Calculations on substitutional Sc at a site 4.0 Å below the Rh(110) surface with rev-vdW-DF2 (remark: this method missed its lab check on pure metals) yield a substitution energy (Sc taken from solid Sc, Rh returned to solid Rh) of -2.26 eV.